Calculated properties

We ran optB88-vdW on HfSn2Te6 in R-3 (at 2 GPa) and found that its density of states within about 0.2 eV of the Fermi energy is 0.772 states/eV per atom.

We ran r2SCAN+SOC on LuTiN2 in R-3m (using the YTiN2 cell parameters) and found that its density of states within about 0.2 eV of the Fermi energy is 0.368 states/eV per atom and its ⟨vF⟩ is 5.223 10⁵ m/s.